Calculated properties

With PBE, we obtain for Si replacing Al (6-fold site) in InAlO3 (space group P1) (1 in 6) a theoretical maximum gap around the Fermi energy of 1.227 eV and a theoretical occupied-unoccupied gap of 0.000 eV.